Simulation summary

1. BL YOCl: r²SCAN+rVV10 interlayer separation energy 0.205 J m⁻², interlayer sliding stiffness 10.1 GPa/nm, interlayer gap measured between outermost atom centers 3.00 angstrom
2. WC-type MoP(10-10) with a marcasite-type NiSb<sub>2</sub>(101) overlayer: r²SCAN+rVV10 work of interfacial separation 1.41 J m⁻², minimum distance across the interface d<sub>min</sub> 2.35 angstrom, contact potential difference (CPD) -0.667 eV
3. trigonal SnS<sub>2</sub>(0001) with a monoclinic Ba<sub>2</sub>Bi<sub>2</sub>O<sub>5</sub>(100) overlayer: r²SCAN+rVV10 work of interfacial separation 0.288 J m⁻², minimum distance across the interface d<sub>min</sub> 3.13 angstrom, interface dipole Δ -0.409 eV
4. tetragonal AcOCl(001) with a monoclinic HfTe<sub>3</sub>(001) overlayer: r²SCAN+rVV10 (remark: this method failed a lab check: work of separation) work of interfacial separation 0.228 J m⁻²
5. film of TiN(001) on Ti<sub>2</sub>N(111): r²SCAN+rVV10 work of separation (WoS) 2.78 J m⁻², work of adhesion W<sub>ad</sub> (at most 2γ_metal) 2.78 J m⁻², wetting angle 56.1 deg, interface spacing 2.02 angstrom
6. α-GaGeTe(0001) with a trigonal HfTe<sub>2</sub>(0001) overlayer: r²SCAN+rVV10 (remark: this method failed a lab check: work of separation) work of interfacial separation 0.285 J m⁻²
7. Fd-3m Ge(110) on P-1 Te3SeO8(001): r²SCAN+rVV10 work of interfacial separation 0.409 J m⁻², minimum distance across the interface d<sub>min</sub> 1.92 angstrom, interface dipole Δ 0.891 eV
8. tetragonal SnO(001) with a TaN(10-11) (P-62m) overlayer: r²SCAN+rVV10 (remark: this method failed a lab check: work of separation) work of interfacial separation 0.947 J m⁻²